DFT results

hexagonal Ge3 Pr3 Sm2(11-22) slab in No. 193 / r²SCAN / surface formation energy 1.0 J/m²
orthorhombic B1 Cs1 S6 in No. 31 / r2SCAN+rVV10 / calculated density 2.55 g/cm^3 / E_hull (compound itself excluded from the hull) 89 meV atom⁻¹ / cohesion energy 3.66 eV/atom